First-principles data

Task: estimate the GGA-PBE result for Ti2ZrN3I3 (Pmmn).
Answer: atomic volume 25.1 Å³ per atom